Computed values

Within r²SCAN, the Sc3CuS(100) surface (space group Cmcm, no. 63) (terminated by Sc3CuS over Sc3CuS) is found to have an isotropic part of the surface stress tensor (positive for tension) of 0.9 N/m.

the LaIr3Ge2(10-10) surface (space group P6/mmm, no. 191) (terminated by a half-occupied layer of LaIr over Ge) was studied in r²SCAN, where its isotropic part of the surface stress tensor (positive for tension) equals 2.2 N/m.

the SrMg4Ga(100) surface (space group Cmcm, no. 63) (terminated by SrMg4Ga over SrMg4Ga) was studied in r²SCAN, where its isotropic part of the surface stress tensor (positive for tension) equals 0.5 N/m.

Within r²SCAN+rVV10, the beta-tellurium(IV) oxide(100) surface (terminated by a half-occupied layer of Te over a half-occupied layer of O, a half-occupied layer of O, a half-occupied layer of O, a half-occupied layer of O, a half-occupied layer of Te and Te) is found to have an isotropic part of the surface stress tensor (positive for tension) of 0.0 N/m.